LiNbO3-type TiZnO$_3$ | r2SCAN+rVV10 | E$_{form}$ -2.69 eV/atom; vs experiment: TiZnO3 (R-3): formation enthalpy -309.1 kcal/mol (298 K)
Y$_3$CBi in Cmmm, No. 65 | DFT (r2SCAN) | E$_{form}$ -0.71 eV/atom
BeK$_2$O$_2$ in P2$_1$/c, No. 14 | DFT (r2SCAN) | E$_{form}$ -2.02 eV/atom
SrLa4ON4 in I4/m | hybrid DFT (HSE06) | E$_{form}$ -1.63 eV/atom
Ni6BeSi in P4/mmm | DFT (r2SCAN) | E$_{form}$ -0.29 eV/atom
W7MoSe16 in P-6m2 | r2SCAN+D4 | E$_{form}$ -0.64 eV/atom
Ga$_4$PdRu$_3$ in Pmmm, No. 47 | r2SCAN+rVV10 | E$_{form}$ -0.47 eV/atom
OsZnSr$_2$O$_6$ in P2$_1$/c, No. 14 | DFT (r2SCAN) | E$_{form}$ -2.15 eV/atom
Fe7Al3 in C2/m | r2SCAN+rVV10 | E$_{form}$ -0.17 eV/atom
Ca$_3$Sb$_2$O in Cmcm, No. 63 | r2SCAN+rVV10 | E$_{form}$ -1.76 eV/atom
HgGaAlSe4 in I-4 | HSE06+D3 | E$_{form}$ -0.71 eV/atom
TmCsS$_2$ in R$\bar{3}$m, No. 166 | rev-vdW-DF2 | E$_{form}$ -1.96 eV/atom